With DFT-r2SCAN, we obtain for AgCuPO$_{4}$ (I-4, #82) a C$_{11}$ of 198 GPa, a C$_{12}$ of 90.8 GPa, a C$_{13}$ of 57.4 GPa, a C$_{33}$ of 52.5 GPa, a C$_{44}$ of 24.5 GPa and a C$_{66}$ of 39.0 GPa.

Calculations on Cs2LiTlBr5 (Cmc21) with r2SCAN+rVV10 yield an E$_{form}$ of -1.47 eV atom⁻¹.

With DFT-r2SCAN, we obtain for Mg5Ir4Sn (C2/m) an interband ε$_{2}$ at 0.5 eV of 64, an interband ε$_{2}$ at 0.75 eV of 59, an interband ε$_{2}$ at 1 eV of 43, an interband ε$_{2}$ at 1.25 eV of 31, an interband ε$_{2}$ at 1.5 eV of 25 and an interband ε$_{2}$ at 2 eV of 16.

Calculations on Co2PrGe2 (I4/mmm, tetragonal) with DFT-r2SCAN yield a total magnetic moment without the 4f contribution of 0.00 μB per formula unit.

With DFT-r2SCAN, we obtain for SrCu(HF$_{2}$)F$_{4}$ (P-1, #2) an energy above the convex hull of 39 meV atom⁻¹, a crystal binding energy relative to isolated atoms of 3.98 eV atom⁻¹ and a density of 3.99 g cm⁻³.

Calculations on MnCO3 (#13) with r2SCAN+U yield a pressure derivative of the band gap of -35.1 meV/GPa, a calculated hydrostatic deformation potential of the gap (dE_g/dlnV) of 3.70 eV, a calculated direct band gap deformation potential ∂E$_{g}$,dir/∂ln V of 2.70 eV, a logarithmic volume derivative of the magnetic moment of 0.07 and a bulk modulus under hydrostatic loading of 105 GPa. Experimentally, MnCO3 (rhodochrosite, R-3c) has a bulk modulus of 114 GPa.

With DFT-r2SCAN, we obtain for Ca$_{2}$NiCoN$_{2}$ (Pmmm, #47) an average Bader volume of Ca of 12.6 Å3, an average Bader volume of Ni of 17.7 Å3, an average Bader volume of Co of 17.9 Å3 and an average Bader volume of N of 13.9 Å3.

With r2SCAN+rVV10, we obtain for ThBr3Cl (C2/m, monoclinic) a zz component of the Th electric-field-gradient tensor in its principal axis system of -20.1 ×10²¹ V/m², an asymmetry parameter η of the Th EFG tensor of 0.91, an absolute value of the nuclear quadrupole coupling constant of thorium of 1510 MHz, a highest-frequency Th NQR line of 405 MHz, a zz component of the Cl electric-field-gradient tensor in its principal axis system of 2.26 ×10²¹ V/m² and an asymmetry parameter η of the Cl EFG tensor of 0.12.